## Li4Sc3InTe8 (C2/m)
PET-OMAD-S (machine-learned potential) results
volume: 25.1 A^3/atom